{"formula": "orthorhombic NiPdGe2", "sg": "Pmn2_1, #31", "xc": "PET-OMat-S (machine-learned potential)", "formation energy per atom [eV per atom]": -0.33}
{"formula": "tetragonal Cs2PbSnBr6", "sg": "P4/mmm, #123", "xc": "GGA-PBEsol", "formation energy per atom [eV per atom]": -1.38}
{"formula": "Sn4Se3S5", "sg": "Cm", "xc": "PBE+D3(BJ)", "formation energy per atom [eV per atom]": -0.46}
{"formula": "GeSi3", "sg": "Imm2", "xc": "r²SCAN", "remark": "doubtful: it includes the strain energy of another functional's geometry", "formation energy per atom [eV per atom]": 0.03}
{"formula": "monoclinic TiSnSe4", "sg": "C2/m, #12", "xc": "LDA", "remark": "doubtful: it includes the strain energy of another functional's geometry", "formation energy per atom [eV per atom]": -0.67}
{"formula": "monoclinic Sn3V2O8", "sg": "C2, #5", "case": "nanosheet, 1L", "xc": "rev-vdW-DF2", "formation energy per atom [eV per atom]": -2.00}
{"formula": "cubic Mg2PbO4", "sg": "Fd-3m, #227", "xc": "SevenNet-l3i5 (machine-learned potential)", "formation energy per atom [eV per atom]": -1.89}
{"formula": "L11 PtCu", "sg": "R-3m, #166", "xc": "GGA-PBE", "formation energy per atom [eV per atom]": -0.16}
{"formula": "BaSiGe", "sg": "I41md", "xc": "RPBE", "remark": "doubtful: it includes the strain energy of another functional's geometry", "formation energy per atom [eV per atom]": -0.35}
{"formula": "monoclinic MnFe6", "sg": "C2/m, #12", "xc": "BLYP", "remark": "doubtful: it includes the strain energy of another functional's geometry", "formation energy per atom [eV per atom]": 0.10}
{"formula": "TaW2", "sg": "Fmmm", "xc": "GGA-PBEsol", "remark": "doubtful: it includes the strain energy of another functional's geometry", "formation energy per atom [eV per atom]": -0.05}
{"formula": "α-cristobalite-like carbon dioxide", "xc": "r²SCAN", "formation energy per atom [eV per atom]": -0.91}